First-principles data

formula; space group; functional; remark; result
Sr3ZnN2O; P4/mmm; MACE-MPA-0+D3(BJ) (machine-learned potential); -; bulk modulus B0 72 GPa
In2BiS; R-3m, #166; HSE; doubtful: it relaxed to a cell whose proportions differ from the given one's by over 8%; Debye characteristic temperature from elastic data 141.1 K